Calculated properties

Task: estimate the DFT (PBEsol) result for the (11-20) surface plane of R8 germanium in R-3 (7.4 Å film, hydrogen-capped).
Answer: computed band gap E_g 1.0 eV